Formula & Case & Theory & Remark & Result \\
\hline
intralayer W interstitial in free-standing monolayer Janus 2H-WSSe & - & hybrid DFT (HSE06) & the same atoms are lower as another defect; such values missed their lab check & transition level ε(1+/0) measured from the VBM 0.13 eV; transition level ε(1+/0) measured down from the CBM 2.11 eV; ε(+1/0) vs. vacuum -5.69 eV \\
gas-phase dissociative electron attachment e⁻ + Te(vinyl)Cl → Te(vinyl)⁻ + Cl & - & PBE0-D3(BJ)//ωB97X-D3(BJ) & not checked against measurements & 0 K thermochemical threshold energy 0.73 eV \\
amorphous HfO$_{2}$ with 6.7 OH/nm² & reaction OH* + BuCCH → C6H9* + H2O (BuCCH = 1-hexyne), surface cell area 1.19 nm², p = 10 Pa & transition-state theory on ωB97M-V//r²SCAN+rVV10 & not checked against measurements; one patch of a glass that a learned potential made & Arrhenius activation energy for desorption of the gaseous product at 250 °C 0.82 eV; log10(k$_{des}$/s⁻¹) of the gaseous product at 250 °C 8.7 \\
solid Pd(C8H8NO)2 (C8H8NO has SMILES CC([O-])=Cc1ccccn1) & molecular crystal, space group P21/c, 2 formula units per primitive cell & rev-vdW-DF2 & this method missed its lab check on differences between like compounds; this functional's sublimation energies depend on the pseudopotentials & sublimation energy at 0 K without ZPE 148.7 kJ mol⁻¹; ΔH$_{subl}$ at T = 298 K 145.0 kJ mol⁻¹; crystal dissociation energy into unrelaxed monomers 152.6 kJ mol⁻¹; conformational energy change from the in-crystal to the relaxed gas-phase geometry -3.9 kJ mol⁻¹ \\
cubic indium(III) oxide & Ge–N complex (GeIn–NO), charge +1, spin 1/2, on the In site with 6 O at a mean 2.18 Å, about C1 symmetry, nucleus: In with 6 O at 2.12 to 2.29 Å, 4.06 Å from the atom with the most spin & r²SCAN on HSE06 geometries & this charge is never the stable one; the sign means little, as η is near 1 & e²Qq/h of ¹¹⁵In -132 MHz \\
α-cristobalite SiO$_{2}$(101) surface with a single-silanol density of 4.9 nm⁻² & reaction O-TaCl4* + AlMe3 → O-TaMeCl3* + AlMe2Cl (ligand swap with a co-reactant; following O-H* + TaCl5 → O-TaCl4* + HCl; the grafted Ta is bonded to one O and one OH of the surface), 1.63 nm² supercell & r²SCAN+rVV10 & - & ΔZPE‡ (transition state minus adsorbed state) 0.00 eV; zero-point vibrational contribution to the energy of the activated complex, relative to the separated reactants 0.01 eV; zero-point energy correction to the adsorption energy before reaction 0.01 eV; zero-point energy correction to the reaction energy from the separated reactants to the separated products 0.01 eV \\
formation of Mo(HCl)(NH)Cl* from Mo(NH$_{2}$)Cl$_{2}$* on the Mo/N-terminated (001) surface of β-Mo$_{2}$N & - & RPBE//rev-vdW-DF2 & this method puts whole depositions too far uphill & Δ$_{r}$E for separately adsorbed species 1.54 eV \\
the gas-phase reaction B(nPr)3 → BH(nPr)2 + propene & - & transition-state theory on r²SCAN-D4//ωB97M-V & not checked against measurements; the saddle lies below the separated products & log10[k∞(200 °C)/s⁻¹] 0.1; log10[k∞(300 °C)/s⁻¹] 2.3; log10[k∞(400 °C)/s⁻¹] 3.9 \\